Calculated properties

C16H6S6 (space group C2/c), under 1.5 GPa by EV93 -> computed bandgap energy 1.42 eV